DFT results

Q: What does rev-vdW-DF2 give for the band of the Si-O stretch of O bonded to Hf and Si (mixed with the Hf-O stretch of O bonded to Hf and Si; one mode per cell) at the reacting site after the step O-HfCl3* + O → O-HfOCl2* + Cl (earlier: HfCl4 binds at O-H and loses Cl as HCl) on SiO2(101) (α-cristobalite, 4.9 single silanols/nm²) (lateral cell size 1.6 nm²) (remark: not checked against measurements; the product may have lower forms)?
A: The infrared intensity (per cell, field normal to the surface) is 170 km/mol.

Task: estimate the HISS result for Si on Hf's site next to W on Hf's site in monoclinic HfO2 in P21/c (net spin 0 μB at charge +2 and 1 μB at charge +1).
Answer: mass-weighted displacement ΔQ between the charge states (+2/+1) 1.57 amu^½ Å and largest displacement of an atom between the charge states (+2/+1) 0.11 Å

Q: What does PBEsol on HSE06 geometries give for interstitial H next to interstitial H in theta-Al2O3 in C2/m (charge +1, spin 1/2, about C1 symmetry, nucleus: O with 4 Al at 1.82 to 2.00 Å, 2.25 Å from the atom with the most spin) (remark: this charge is never the stable one)?
A: The isotropic ¹⁷O hyperfine coupling a is -22.6 MHz, the axial ¹⁷O hyperfine coupling b (A∥ = a + 2b) is -5.25 MHz, the quadrupole coupling eQVzz/h of ¹⁷O is -0.80 MHz and the net spin on the atom (in its Voronoi cell) is 0.031 electrons.